Calculated properties

formula; space group; theory; result
Hf2ZrSe6; C2/m; HSE06 + spin-orbit coupling; "undoped electrical conductivity over relaxation time at 600 K 0.0045 ×10¹⁸ per Ω m s; undoped electrical conductivity over relaxation time at 900 K 0.10 ×10¹⁸ per Ω m s"
ZnInAlSe4; I-4; r²SCAN + spin-orbit coupling; "a-axis electrical conductivity per relaxation time σ/τ of the undoped material at 900 K 8.1e-05 ×10¹⁸ per Ω m s; intrinsic σ/τ along c at 900 K 5.5e-05 ×10¹⁸ per Ω m s"